{"formula": "ZrSrN2", "sg": "R-3m", "case": "-1.6% biaxial strain parallel to (0001)", "xc": "DFT (LDA)", "out-of-plane strain ε⊥ for the (0001) orientation [%]": 0.737}
{"formula": "ordered CdS0.5Se0.5", "sg": "P-6m2", "case": "-1.2% biaxial strain parallel to (0001)", "xc": "DFT-r2SCAN", "out-of-plane strain ε⊥ for the (0001) orientation [%]": 0.937}
{"formula": "TiHfC", "sg": "R3m", "case": "-1% biaxial strain parallel to (0001)", "xc": "DFT-PBE", "out-of-plane strain ε⊥ for the (0001) orientation [%]": 0.622}
{"formula": "MoZrSe4", "sg": "P-6m2", "case": "-1% biaxial strain in the (0001) plane", "xc": "rev-vdW-DF2", "out-of-plane strain ε⊥ for the (0001) orientation [%]": 0.452}
{"formula": "CrAgTe2", "sg": "R3m", "case": "+3% biaxial strain parallel to (0001)", "xc": "DFT-PBE", "out-of-plane strain ε⊥ for the (0001) orientation [%]": -2.617}
{"formula": "ordered GaTe0.5Se0.5", "sg": "P-3m1", "case": "+1% biaxial strain parallel to (0001)", "xc": "PBE+D3(BJ)", "out-of-plane strain ε⊥ for the (0001) orientation [%]": -0.579}
{"formula": "ordered SnS1.5Se0.5", "sg": "P3m1", "case": "-1.2% biaxial strain parallel to (0001)", "xc": "PBE+D3(BJ)", "out-of-plane strain ε⊥ for the (0001) orientation [%]": 0.905}
{"formula": "wurtzite gallium arsenide", "sg": "P6_3mc", "case": "-0.75% biaxial strain parallel to (0001)", "xc": "DFT-PBEsol", "out-of-plane strain ε⊥ for the (0001) orientation [%]": 0.322}